Computed values

Q: What does r2SCAN+U give for MnNb3O6 [C2/m, #12]?
A: The average net Bader charge per Mn atom is 1.57 e, the average net Bader charge per Nb atom is 2.06 e and the average net Bader charge per O atom is -1.29 e.

Q: What does r2SCAN+U give for CaO4V2 [P21/c, #14]?
A: The average net Bader charge per Ca atom is 1.56 e, the average net Bader charge per V atom is 1.92 e and the average net Bader charge per O atom is -1.35 e.

Task: estimate the r²SCAN result for rhodium sesquisulfide [R-3c, #167].
Answer: average net Bader charge per Rh atom 0.62 e and average net Bader charge per S atom -0.41 e

Q: What does r²SCAN give for CuGa3Sr2Zn4 [P-4m2, #115]?
A: The average net Bader charge per Sr atom is 1.37 e, the average net Bader charge per Cu atom is -0.34 e, the average net Bader charge per Zn atom is -0.25 e and the average net Bader charge per Ga atom is -0.47 e.